Computed values

Calculations on the Fe3Ge(111) surface [I4/mmm, #139] with DFT (r2SCAN) yield an E_vac − EF of 4.26 eV.
Calculations on InSnBSe5 [P-1, #2] with r2SCAN+rVV10 yield a volume per atom of 23.8 Å^3/atom.
With DFT (r2SCAN), we obtain for PdZrO3 [P21] a heat of formation of -2.40 eV atom⁻¹.
With r2SCAN+rVV10, we obtain for BiCu3SnS4 [P3m1, #156] a calculated bandgap energy of 0.00 eV.
With DFT (r2SCAN), we obtain for BaBiCuF7 [Pna21, #33] a heat of formation of -2.85 eV atom⁻¹.
With DFT (r2SCAN), we obtain for Sc16PtGa6Al9 [Fm-3m] a mass density of 4.33 g/cm^3, a decomposition energy ΔEd (compound minus competing phases) of 82 meV per atom, a cohesive energy per atom of 4.30 eV atom⁻¹ and an electronic density of states at the Fermi level N(EF) of 0.35 per eV per atom.
Calculations on SrMgMo2N4 [P-3m1] with DFT (r2SCAN) yield a shear modulus of elasticity of 166 GPa and a modulus of elasticity of 404 GPa.
Calculations on hcp Ru with DFT (r2SCAN) yield a Ru d-band centre (occupied states only) of -3.28 eV.